## H-passivated Si(001)-(2×1) with −3.0% biaxial in-plane strain, reaction Si2H6(g) + H* → SiH3* + SiH4(g) (exchange with a surface group; the molecule's Si atom gives one of its own H atoms to the leaving group, and takes the surface's) at a surface Si atom, 2.22 nm² cell
r²SCAN+rVV10 results
zero-point energy correction to the activation energy from the adsorbed state: -0.05 eV
ΔE_ZPE of the TS with respect to the separated reactants: -0.01 eV
ZPE correction to the adsorption energy of the unreacted adsorbed state: 0.04 eV
ZPE(separated products) − ZPE(separated reactants): -0.01 eV

## OH-terminated amorphous SiO2 (4.1 OH/nm²), reaction O-SiH(NMe2)2* → O-SiH2(NMe2)* + MeN=CH2 (β-hydride elimination; following O-H* + SiH(NMe2)3 → O-SiH(NMe2)2* + HNMe2; the grafted Si is bonded to one O of the surface), 1.45 nm² cell
r²SCAN+rVV10 results
remark: one patch of a glass that a learned potential made
ZPVE correction to the activation barrier: -0.08 eV
zero-point vibrational contribution to the energy of reaction to the separated products: -0.19 eV